Task: estimate the B2GP-PLYP-D3(BJ)//ωB97X-D3(BJ) result for the gas-phase dissociative ionization e⁻ + CFCl → CF⁺ + Cl + 2 e⁻ (remark: this method's mean absolute error is over its lab check's limit).
Answer: thermochemical reaction threshold ΔE(0 K) 12.51 eV

Q: What does r2SCAN+rVV10 give for the band of the Si-O stretch of OH bonded to Si (mixed with the bend of OH bonded to Si; motion of the slab's own bonds; 4 modes per cell) at the reacting site before the step O-H* + RuCp2 → O-Ru(C5H5)* + CpH on α-cristobalite SiO2(101) with 4.9 single silanols per nm² (1.6 nm² cell)?
A: The mean bond length ⟨r⟩ of the stretching bonds is 1.630 Å, the Cartesian harmonic force constant k coupling the two atoms along their bond is 26.4 eV/Å² and the band composition (share of the assigned motion) is 50 %.